First-principles data

ordered Al0.75In0.25 (No. 166), tin substitutional on indium, doped with 11.1% tin and biaxially strained by -1.5% in the (111) plane by DFT (PBE) (remark: doubtful: differences from other cells or methods may come from unequal k-meshes, smearings or other settings) → c 7.602 angstrom, mean distance between the dopant and its 12 nearest neighbours 3.022 angstrom, ΔV_atom/V_atom 1.879 %
tetragonal BaO2, fluorine substitutional on oxygen, dopant: F, 25% by DFT (PBEsol) (remark: doubtful) → c 7.262 angstrom
tetragonal PbTiO3 by DFT (PBEsol) (remark: doubtful) → c 4.187 angstrom; vs measured: a = 3.902, c = 4.143 Å (tetragonal perovskite)
TiSn2Se6 (No. 164), bismuth substitutional on tin, 1 out of 8 by PBE+D3(BJ) (remark: doubtful) → c 17.81 angstrom
CdCu2 (No. 141) by r2SCAN meta-GGA (remark: doubtful) → c 6.992 angstrom
Hf3Si3N8 (No. 146), germanium substitutional on nitrogen (next to 2 Si), 1 out of 16 by DFT (PBE) → c 6.782 angstrom, mean distance between the dopant and its 2 nearest neighbours 2.325 angstrom, ΔV_atom/V_atom 5.257 %
Hf2VN3 (P-3m1), Zr substituting for Hf (site 1 of 2), 25% Zr by r2SCAN meta-GGA (remark: doubtful) → c 14.98 angstrom, mean distance between the dopant and its 6 nearest neighbours 2.262 angstrom
LaSb2FeO6 (No. 146), tin substitutional on antimony (site 1 of 2), 1 out of 6 by DFT (PBEsol) (remark: doubtful) → c 14.43 angstrom
PbSiC2 (No. 156), gallium substitutional on lead (site 2 of 4), dopant: Ga, 25% by DFT (PBE) (remark: doubtful) → c 22.50 angstrom, mean distance between the dopant and its 4 nearest neighbours 2.057 angstrom, ΔV_atom/V_atom -5.412 %
RhAsI (P3m1) by PBE+D3(BJ) (remark: doubtful) → c 5.380 angstrom
Ge3F8 (No. 14), phosphorus substitutional on germanium (6-fold site), dopant: P, 16.7% by r2SCAN+rVV10 (remark: doubtful: two programs disagree under rev-vdW-DF2) → c 12.66 angstrom
ordered Ge0.5Si2.5N4 (No. 6), sulfur substitutional on nitrogen (site 1 of 8), 1 out of 24 by DFT-LDA (remark: doubtful) → c 7.790 angstrom
Ga2CS (No. 160), zinc substitutional on gallium (3-fold site), 1 out of 14 by DFT (PBEsol) → c 18.30 angstrom, ΔV_atom/V_atom 0.018 %
CsTlTiF6 (No. 156) by DFT (PBEsol) (remark: doubtful) → c 5.163 angstrom, mean bond length at the Cs site for 12-fold coordination 3.162 angstrom
2H-WSe2 (P63/mmc), Cl substituting for Se, 1 in 16 by PBE+D3(BJ) (remark: doubtful: the cell may not be fully relaxed) → c 12.76 angstrom, mean distance between the dopant and its 3 nearest neighbours 2.497 angstrom, ΔV_atom/V_atom -1.156 %
K2CaC2O6 (R-3m), Ba substituting for K, 1 in 8 by r2SCAN meta-GGA (remark: doubtful) → c 18.23 angstrom, ΔV_atom/V_atom 1.098 %
RbCl (No. 166), barium substitutional on rubidium, doped with 12.5% barium and biaxially strained by +1% in the (111) plane by DFT (PBE) (remark: doubtful) → c 6.900 angstrom, mean distance between the dopant and its 8 nearest neighbours 3.381 angstrom, ΔV_atom/V_atom 1.108 %
AsF5 (No. 87) by PBE+D3(BJ) → c 3.857 angstrom, ρ_calc 3.289 g/cm^3, ⟨d_NN⟩ 1.753 angstrom, mean bond length at the As site for 6-fold coordination 1.788 angstrom
Si2CGe (No. 115), gallium substitutional on silicon, dopant: Ga, 25% by DFT (PBE) → c 5.387 angstrom, mean distance between the dopant and its 2 nearest neighbours 2.187 angstrom, ΔV_atom/V_atom 1.906 %
CuC2N2S2 (No. 2), boron substitutional on carbon, dopant: B, 25% by PBE+D3(BJ) (remark: doubtful) → c 5.942 angstrom, ΔV_atom/V_atom -0.522 %
AlNbO4 (No. 30), zinc substitutional on aluminum, 1 out of 4 by DFT (PBEsol) (remark: doubtful) → c 5.528 angstrom, mean distance between the dopant and its 6 nearest neighbours 2.099 angstrom, ΔV_atom/V_atom 3.110 %
LiGaTe2 (No. 160), mercury substitutional on lithium, dopant: Hg, 25% by DFT (PBE) (remark: doubtful) → c 21.83 angstrom
ScGe2NbO8 (No. 82), antimony substitutional on germanium (site 1 of 2), 1 out of 4 by DFT (PBEsol) → c 10.62 angstrom, mean distance between the dopant and its 4 nearest neighbours 2.067 angstrom, ΔV_atom/V_atom 4.935 %
trigonal Te by PBE+D3(BJ) → c 5.968 angstrom, ρ_calc 6.571 g/cm^3, ⟨d_NN⟩ 2.907 angstrom, mean bond length at the Te site for 2-fold coordination 2.907 angstrom; vs measured: a = 4.457, c = 5.927 Å (trigonal (A8)), density 6.24 g/cm³ (hexagonal (trigonal symmetry), 298 K)
Pt4Al2P3I3 (No. 156) by DFT (PBEsol) (remark: doubtful) → c 5.422 angstrom
Cu2ZnSnS4 (I-4), Cl substituting for S, 25% Cl by DFT (PBEsol) → c 10.83 angstrom, mean distance between the dopant and its 4 nearest neighbours 2.594 angstrom, ΔV_atom/V_atom 1.806 %
hcp Cu (No. 194), substitutional zinc, doped with 6.25% zinc and biaxially strained by -1.2% in the (0001) plane by DFT (PBEsol) (remark: doubtful: differences from other cells or methods may come from unequal k-meshes, smearings or other settings) → c 4.194 angstrom, mean distance between the dopant and its 12 nearest neighbours 2.532 angstrom, ΔV_atom/V_atom 0.596 %
FeCoSi (No. 164), gallium substitutional on iron (site 2 of 2), -1.2% biaxial strain in the (0001) plane (indexed on the ordered cell), 8.33% Ga doping by DFT (PBE) (remark: doubtful: the cell's symmetry or starting geometry may have kept it from a lower structure) → c 4.960 angstrom, mean distance between the dopant and its 14 nearest neighbours 2.580 angstrom, ΔV_atom/V_atom 1.107 %
ordered Zr0.25Ti0.75O2 (No. 6), niobium substitutional on titanium (site 3 of 3), 1 out of 6 by r2SCAN meta-GGA (remark: doubtful) → c 9.124 angstrom
YSi2NbO8 (No. 82), indium substitutional on silicon (site 2 of 2), 1 out of 4 by DFT (PBE) → c 10.57 angstrom, mean distance between the dopant and its 4 nearest neighbours 2.100 angstrom, ΔV_atom/V_atom 8.060 %
RuCo2NiSi8 (P4/mmm), Au substituting for Co, 1 in 4 by DFT (PBEsol) → c 5.438 angstrom, mean distance between the dopant and its 8 nearest neighbours 2.533 angstrom, ΔV_atom/V_atom 4.297 %
ordered Si0.75Ge0.25O2 (No. 148), antimony substitutional on silicon, 1 out of 6 by DFT (PBEsol) → c 7.988 angstrom, mean distance between the dopant and its 6 nearest neighbours 2.100 angstrom, ΔV_atom/V_atom 7.723 %